Calculated properties

Formula & Case & Functional & Remark & Result \\
\hline
dissociation of adsorbed H$_{2}$O$_{2}$ into adsorbed OOH and H on Ni(111) & - & optB88-vdW//rev-vdW-DF2 & the same calculation in rev-vdW-DF2 missed its lab check; only an estimate, as no saddle converged; a reactant or product has no intact minimum; further bonds break past the saddle & transition-state energy relative to the adsorbed reactant 0.52 eV; energy of the activated complex relative to the reactant in the gas phase -0.08 eV \\
decomposition of surface-bound SiH$_{2}$I$_{2}$ to surface-bound SiH$_{2}$I and I on Si-terminated MnP-type RhSi(011) (b < a < c) bearing a Cl precoverage of 8.8 per nm² & surface cell area 1.58 nm² & rev-vdW-DF2 & this method missed its lab check on clean surfaces' barriers; a lower path may have been missed & transition-state energy relative to the adsorbed reactant 0.91 eV; reverse activation barrier from the separately adsorbed products 1.86 eV \\